DFT results

The (111) face of orthorhombic YTaN$_2$ in Pnma was studied in r2SCAN meta-GGA, where its work function equals 3.16 eV.
The (010) face of orthorhombic Sr$_2$Rh$_3$ in Cmce was studied in r2SCAN meta-GGA, where its work function equals 2.45 eV.